First-principles data

trigonal titanium nickel silicide (TiNi2Si6) in P-3m1, (10-10) slab, slab thickness = 9.6 Å by r²SCAN → density of states within about 0.2 eV of the Fermi level 0.361 states/eV per atom
Cr5Ir in P4/mmm, (110) surface, 8.0 Å film by optB88-vdW (remark: doubtful) → density of states within about 0.2 eV of the Fermi level 1.140 states/eV per atom, spin polarisation near the Fermi level 20.53 %, largest spin moment on one atom 1.963 μB
Pd4AgSn in C2/m by r²SCAN → density of states within about 0.2 eV of the Fermi level 0.375 states/eV per atom
hcp Ca(0001), slab thickness = 19.2 Å by r2SCAN+D4 → density of states within about 0.2 eV of the Fermi level 1.302 states/eV per atom
tetragonal V-Pd compound VPd7 in I4/mmm by HSEsol → density of states within about 0.2 eV of the Fermi level 0.469 states/eV per atom
trigonal gold silver indium antimonide (Au2AgInSb) in P3m1 by r2SCAN+SOC → density of states within about 0.2 eV of the Fermi level 0.361 states/eV per atom
orthorhombic gadolinium ruthenium boride (GdRu2B2) in Fddd, (010) slab, slab thickness = 4.4 Å by HSEsol → density of states within about 0.2 eV of the Fermi level 0.467 states/eV per atom, spin polarisation near the Fermi level 2.20 %, largest spin moment on one atom 7.060 μB
rhombohedral titanium tantalum zinc carbide (TiTaZnC) in R3m, (11-20) slab, slab thickness = 4.6 Å by HSE06 → density of states within about 0.2 eV of the Fermi level 0.465 states/eV per atom